{"compound": "GaInZnO₄", "space_group": "No. 160", "system": "substitutional Ce impurity at the Zn site (Ce_Zn)", "method": "r2SCAN with HSE06 band edges", "remark": "a further charge may be stable; not checked against measurements", "q_max (stable charge states) [e]": 2, "lowest stable charge state q [e]": 1}
{"compound": "cubic diamond (C)", "system": "Pb on a lattice site (Pb_C)", "method": "r2SCAN with HSE06 band edges", "q_max (stable charge states) [e]": 1, "lowest stable charge state q [e]": 0.00}
{"compound": "monoclinic Ga₂O₃", "system": "H interstitial (Hᵢ)", "method": "DFT-HSE06", "remark": "a lower state may be missing", "q_max (stable charge states) [e]": 1, "lowest stable charge state q [e]": 0.00}
{"compound": "ordered In₀.₁₂₅Al₀.₈₇₅N", "space_group": "No. 8", "system": "substitutional Ni impurity at the In site (Ni_In), atomically ordered alloy", "method": "DFT-HSE06", "remark": "this method missed its lab check", "q_max (stable charge states) [e]": 1, "lowest stable charge state q [e]": -1}
{"compound": "4H-SiC", "system": "Ar interstitial (Arᵢ)", "method": "DD-RSH-CAM", "remark": "the carriers may be the host's own; a lower state may be missing; this method missed its lab check", "q_max (stable charge states) [e]": 2, "lowest stable charge state q [e]": 0.00}
{"compound": "diamond-cubic Ge", "system": "La on a lattice site (La_Ge)", "method": "r2SCAN with HSE06 band edges", "remark": "a further charge may be stable; this method missed its lab check", "q_max (stable charge states) [e]": 1, "lowest stable charge state q [e]": -1}
{"compound": "β-MoSi2", "space_group": "P6222", "system": "interstitial Cl", "method": "DFT-HSE06", "remark": "a lower state may be missing; a further charge may be stable; this method missed its lab check", "q_max (stable charge states) [e]": 1, "lowest stable charge state q [e]": -1}
{"compound": "zinc-blende AlAs", "space_group": "No. 216", "system": "substitutional W impurity at the Al site (W_Al)", "method": "DFT-HSE06", "q_max (stable charge states) [e]": 1, "lowest stable charge state q [e]": -1}
{"compound": "B₄C", "space_group": "No. 8", "system": "Ti interstitial (Tiᵢ)", "method": "DFT-HSE06", "remark": "a lower state may be missing; a charge may not be stable; this method missed its lab check", "q_max (stable charge states) [e]": 4}
{"compound": "2H-MoSe2", "space_group": "P63/mmc", "system": "Sb on Se's site", "method": "DFT-HSE06", "remark": "not checked against measurements", "q_max (stable charge states) [e]": 0.00, "lowest stable charge state q [e]": -1}
{"compound": "sinoite (Si₂ON₂)", "system": "substitutional H impurity at the N site (H_N)", "method": "DFT-HSE06", "q_max (stable charge states) [e]": 2, "lowest stable charge state q [e]": -2}
{"compound": "In4AsP3", "space_group": "P-43m", "system": "interstitial F, an ordered alloy", "method": "DD-RSH-CAM", "remark": "a lower state may be missing; a further charge may be stable; this method missed its lab check", "q_max (stable charge states) [e]": 1, "lowest stable charge state q [e]": -1}
{"compound": "rhombohedral Sb2Te3", "space_group": "R-3m", "system": "P on Te's site, on the 6c site with 3 Sb neighbours at a mean 3.00 Å", "method": "DD-RSH-CAM", "remark": "this method missed its lab check", "q_max (stable charge states) [e]": 0.00, "lowest stable charge state q [e]": -1}
{"compound": "alpha-Al2O3", "space_group": "R-3c", "system": "Mo on Al's site", "method": "DFT-HSE06", "q_max (stable charge states) [e]": 3}
{"compound": "ferroelectric TaLiO₃", "system": "substitutional Ga impurity at the Li site (Ga_Li)", "method": "r2SCAN with HSE06 band edges", "remark": "a further charge may be stable", "q_max (stable charge states) [e]": 2, "lowest stable charge state q [e]": 0.00}
{"compound": "ordered Hf₀.₅Zr₀.₅O₂", "space_group": "No. 65", "system": "substitutional Gd impurity at the Zr site (Gd_Zr)", "method": "DD-RSH-CAM", "remark": "a lower state may be missing; the carriers may be the host's own; a charge may not be stable; a further charge may be stable; this method missed its lab check", "q_max (stable charge states) [e]": 1}